Simulation summary

| Compound | Symmetry | Theory | Volume [Å³ per atom] |
|---|---|---|---|
| Au2 In1 Pd1 | P3m1 | MACE-MPA-0 (machine-learned potential) | 18.7 |
| Cr1 Mo1 O6 | P4/mmm | MACE-MPA-0 (machine-learned potential) | 13.7 |